- barium ruthenium titanium oxide Ba2RuTiO6 (space group P4/mmm, tetragonal): SevenNet-l3i5 (machine-learned potential) C44 87.54 GPa
- GeSi2Sn (space group Pmm2, orthorhombic), +1% biaxial strain in the (001) plane: r2SCAN meta-GGA strain energy per atom 1.999 meV per atom, average in-plane stress (tensile positive) 1.304 GPa
- intermetallic FeNiBi2 (space group Cmmm, orthorhombic): DFT-LDA (remark: doubtful: it includes the strain energy of another functional's geometry) E_form 0.37 eV per atom
- Ca2ClFeO3, two-dimensional crystal, -2% biaxial strain in its plane: PW91 magnetic moment 0.59 μ_B/atom
- tungsten molybdenum oxide W2MoO9 (space group Cmmm, orthorhombic), -3% biaxial strain in the (010) plane: DFT-LDA (remark: doubtful: the gap is so narrow that the bands may be crossed or inverted) calculated smallest valence-to-conduction band gap at the same k-point 0.858 eV
- magnesium cadmium zinc oxide MgCdZn4O6 (space group Cm, monoclinic): HSE06 hybrid DFT calculated energy band gap 2.38 eV
- CuO, sheet, -1.2% uniaxial strain in its plane, at right angles to a shortest lattice vector: DFT (PBEsol) mean nearest-neighbour distance 1.916 angstrom, thickness excluding van der Waals radii 0.527 angstrom, shortest Cu nearest-neighbour distance 1.916 angstrom, largest Cu–ligand distance in the first coordination shell 1.941 angstrom, transverse in-plane strain ε_trans 0.711 %
- C3NTi4 (space group Pm-3m, cubic): PET-MAD-S 1.6 (machine-learned potential) G_Hill 182.0 GPa, Hill-averaged Young's modulus 441.1 GPa, C11 530.9 GPa, C12 117.2 GPa, C44 167.1 GPa, νH 0.212
- As5GaIn5P (space group P3m1, trigonal), -1.5% biaxial strain in the (0001) plane: PET-OMat-S+D3(BJ) (machine-learned potential) strain energy per atom 4.556 meV per atom, average in-plane stress (tensile positive) -1.816 GPa
- lutetium scandium titanium oxide LuScTi2O7 (space group C2/m, monoclinic): r2SCAN meta-GGA relative energy E_rel (reference: C2 ordering) -2.339 meV per atom
- Nb4CN3 (space group Pmm2), at 6 GPa: DFT (PBE) cell length a 2.966 angstrom, lattice parameter b 5.708 angstrom, cell parameter along the c axis 5.127 angstrom, crystallographic density Dx 8.144 g/cm^3, mean nearest-neighbour distance 2.219 angstrom, shortest Nb nearest-neighbour distance 2.213 angstrom
- intermetallic Zr2AgNi (space group P4/mmm, tetragonal): EAM (force field) (remark: doubtful: it relaxed to a cell whose proportions differ from the given one's by over 8%) G_Hill 40.47 GPa, Hill-averaged Young's modulus 108.9 GPa, C11 160.8 GPa, C12 84.36 GPa, C13 107.0 GPa, C33 140.1 GPa
- CdIMnP (space group Cm, monoclinic), -2% biaxial strain in the (001) plane: DFT (PBEsol) magnetic moment 0.00 μ_B/atom
- scandium niobium hydride ScNbH2 (space group Pmmm, orthorhombic), +3.6% biaxial strain in the (100) plane, other dimensions held: PET-MAD-S 1.6 (machine-learned potential) lowest ω_opt(Γ) (< 0 if imaginary) 198.8 1/cm
- SnGe4Si (space group C2), +3.6% shear strain between [100] and [010]: mBJ (remark: doubtful: the k-points may have missed a band edge, or a crossing of bands) calculated smallest valence-to-conduction band gap at the same k-point 0.835 eV
- intermetallic Cu5Ni (space group P-6m2, hexagonal): DFT (PBEsol) density of states N(E) averaged over approximately EF ± 0.2 eV 0.452 states/eV per atom, orientationally averaged unscreened plasma frequency 6.847 eV, unscreened plasma energy in the basal plane 7.296 eV, ħω_p,c 5.847 eV, ρ0λ averaged over transport directions 7.292 10⁻¹⁶ Ω m², resistivity–mean free path product in the basal plane 6.210 10⁻¹⁶ Ω m²